When a surface Hf atom (bonded to 7 O; 2.6 Å below the adsorbate-free surface's top heavy atom) beside intact adsorbed Zr(NMe2)4 on amorphous HfO2 surface at a coverage of 6.7 OH per nm² (at a coverage of 0.84/nm²) is calculated with r2SCAN+rVV10 (remark: one small patch, and a learned potential made the glass; at best metastable, as a reacted form is lower; a bond of the surface opens), the shortest Hf–O bond length is 1.99 Å and the longest Hf–O bond is 2.51 Å.